Computed values

[DFT-PBEsol] AgSn₂ (I4/mmm), neutral carbon interstitial (Cᵢ), silver-rich, 27 atoms/cell: E_form = 3.3 eV
[WC] Mg₂ZnO₃ (Cmmm), (010) surface plane, 19.1 Å slab: calculated minimum direct energy gap = 3.107 eV
[DFT-PBEsol] CoPt₅ (P6̄2m), (101̄0) surface plane, 8.2 Å slab: work function Φ = 5.4 eV
[DFT-HSE06] Ga3AsSb2 (Pmm2), neutral Li interstitial, 24-atom cell: calculated maximum bandgap in the neighbourhood of the Fermi energy = 0.572 eV, calculated energy of the lowest unoccupied state relative to the highest occupied state = 0.000 eV
[r2SCAN+D3(BJ)] W₂Se₃Te (P2/m), free-standing 2D crystal, 1 ML: cleavage energy Ecl = 0.5 J m-2
[r2SCAN+rVV10] SrCaMg₄O₆ (C2/m): electron band mass = 0.42 m_0
[DFT (LDA)] Sn₄S₃Se₃Te₂ (Pm), arsenic-for-sulfur substitution (As_S) (site 3 of 3), on 1 of 6 sublattice sites (remark: doubtful: it includes the strain energy of another functional's geometry): energy of substitution = 1.1 eV
[DFT-r2SCAN] Na5Cl4Br (C2/m), (010) surface, 4.0 Å film: electron affinity (EA) = 1.6 eV
[DFT-PBEsol] NbRuC (P4/nmm): density of states within about 0.4 eV of the Fermi energy = 0.642 states/eV per atom, GH = 175.8 GPa, Hill-averaged Young's modulus = 439.7 GPa, stiffness matrix element C11 = 479.8 GPa, stiffness matrix element C12 = 234.1 GPa, stiffness matrix element C13 = 170.8 GPa
[DFT-r2SCAN] ilmenite-type MgGeO3 (R-3), Pb substituting for Mg, 1 in 8: lattice constant a = 5.011 Å, lattice constant c = 14.01 Å, average distance from the dopant site to its 6 nearest neighbors = 2.395 Å, relative change in volume per atom = 4.721 %
[DFT-PBEsol] ZrTaC₂ (P4/nmm), (101) surface plane, 9.1 Å slab: work function Φ = 4.0 eV
[DFT-r2SCAN] LaOH (F4̄3m), (110) surface plane, 6.0 Å slab: electron affinity (EA) = 1.0 eV
[DFT-HSE06] CrIr (Pmma), (100) surface, 10.4 Å film: work function Φ = 4.8 eV
[r2SCAN+D3(BJ)-ATM] Sr₂ZrSnO₆ (P2₁/c), (010) surface plane, 5.8 Å slab: E_surf = 1.4 J m-2
[SevenNet-l3i5 (machine-learned potential)] reidite (ZrSiO₄) (I4₁/a), sulfur-for-oxygen substitution (S_O), on 1 of 16 sublattice sites: energy of substitution = 5.2 eV
[DFT-HSE06] La₃AuZn₂, film with its surfaces parallel to the (110) planes, thickness ≈ 8 Å, Hg substituted for the outermost Au: work function Φ = 3.3 eV